First-principles data

orthorhombic W2TiSi6 (C222)
functional: r2SCAN
ratio of absorption cross-section to particle volume for a small sphere suspended in water at wavelengths of 400 to 700 nm: 7.1 μm²/μm³
ratio of absorption cross-section to particle volume for a small sphere suspended in water at wavelengths of 700 to 1350 nm: 2.7 μm²/μm³

orthorhombic Ni2Sc2Si (Immm)
functional: r2SCAN
ratio of absorption cross-section to particle volume for a small sphere suspended in water at wavelengths of 400 to 700 nm: 18 μm²/μm³
ratio of absorption cross-section to particle volume for a small sphere suspended in water at wavelengths of 700 to 1350 nm: 5.9 μm²/μm³

Sn4SbAsTe2 (P2/m)
functional: r2SCAN+rVV10
ratio of absorption cross-section to particle volume for a small sphere suspended in water at wavelengths of 400 to 700 nm: 7.9 μm²/μm³
ratio of absorption cross-section to particle volume for a small sphere suspended in water at wavelengths of 700 to 1350 nm: 2.9 μm²/μm³

tetragonal Rh2CaSrGe2 (P4mm)
functional: r2SCAN
ratio of absorption cross-section to particle volume for a small sphere suspended in water at wavelengths of 400 to 700 nm: 21 μm²/μm³
ratio of absorption cross-section to particle volume for a small sphere suspended in water at wavelengths of 700 to 1350 nm: 7.1 μm²/μm³

tetragonal AlPdCaSi2 (I-4m2)
functional: r2SCAN
ratio of absorption cross-section to particle volume for a small sphere suspended in water at wavelengths of 400 to 700 nm: 12 μm²/μm³
ratio of absorption cross-section to particle volume for a small sphere suspended in water at wavelengths of 700 to 1350 nm: 7.6 μm²/μm³

tetragonal Sn3Au4Ba2Ge (P-4m2)
functional: r2SCAN
ratio of absorption cross-section to particle volume for a small sphere suspended in water at wavelengths of 400 to 700 nm: 22 μm²/μm³
ratio of absorption cross-section to particle volume for a small sphere suspended in water at wavelengths of 700 to 1350 nm: 6.6 μm²/μm³

hexagonal Ga3IrNi2Hf3 (P-62m)
functional: r2SCAN
ratio of absorption cross-section to particle volume for a small sphere suspended in water at wavelengths of 400 to 700 nm: 10 μm²/μm³
ratio of absorption cross-section to particle volume for a small sphere suspended in water at wavelengths of 700 to 1350 nm: 4.7 μm²/μm³

orthorhombic PdBa2 (Pnnm)
functional: r2SCAN
ratio of absorption cross-section to particle volume for a small sphere suspended in water at wavelengths of 400 to 700 nm: 35 μm²/μm³
ratio of absorption cross-section to particle volume for a small sphere suspended in water at wavelengths of 700 to 1350 nm: 6.7 μm²/μm³

Sc4GeN2S (P-6m2)
functional: r2SCAN
ratio of absorption cross-section to particle volume for a small sphere suspended in water at wavelengths of 400 to 700 nm: 23 μm²/μm³
ratio of absorption cross-section to particle volume for a small sphere suspended in water at wavelengths of 700 to 1350 nm: 5.5 μm²/μm³

Ca3Pd7Si4 (C2/m)
functional: r2SCAN
ratio of absorption cross-section to particle volume for a small sphere suspended in water at wavelengths of 400 to 700 nm: 22 μm²/μm³
ratio of absorption cross-section to particle volume for a small sphere suspended in water at wavelengths of 700 to 1350 nm: 5.5 μm²/μm³

CoNiCu (P3m1)
functional: r2SCAN
ratio of absorption cross-section to particle volume for a small sphere suspended in water at wavelengths of 400 to 700 nm: 15 μm²/μm³
ratio of absorption cross-section to particle volume for a small sphere suspended in water at wavelengths of 700 to 1350 nm: 3.3 μm²/μm³

Mg5InGa (C2/c)
functional: r2SCAN
ratio of absorption cross-section to particle volume for a small sphere suspended in water at wavelengths of 400 to 700 nm: 6.5 μm²/μm³
ratio of absorption cross-section to particle volume for a small sphere suspended in water at wavelengths of 700 to 1350 nm: 2.1 μm²/μm³

tetragonal Al4Pd2Ca (P42/mnm)
functional: r2SCAN
ratio of absorption cross-section to particle volume for a small sphere suspended in water at wavelengths of 400 to 700 nm: 17 μm²/μm³
ratio of absorption cross-section to particle volume for a small sphere suspended in water at wavelengths of 700 to 1350 nm: 4.0 μm²/μm³

BaMn2Ga9 (P6/mmm)
functional: r2SCAN
ratio of absorption cross-section to particle volume for a small sphere suspended in water at wavelengths of 400 to 700 nm: 11 μm²/μm³
ratio of absorption cross-section to particle volume for a small sphere suspended in water at wavelengths of 700 to 1350 nm: 4.1 μm²/μm³

orthorhombic NiCo2 (Immm)
functional: r2SCAN
ratio of absorption cross-section to particle volume for a small sphere suspended in water at wavelengths of 400 to 700 nm: 13 μm²/μm³
ratio of absorption cross-section to particle volume for a small sphere suspended in water at wavelengths of 700 to 1350 nm: 3.4 μm²/μm³

cubic Co2LiGe (Fm-3m)
functional: r2SCAN
ratio of absorption cross-section to particle volume for a small sphere suspended in water at wavelengths of 400 to 700 nm: 21 μm²/μm³
ratio of absorption cross-section to particle volume for a small sphere suspended in water at wavelengths of 700 to 1350 nm: 5.7 μm²/μm³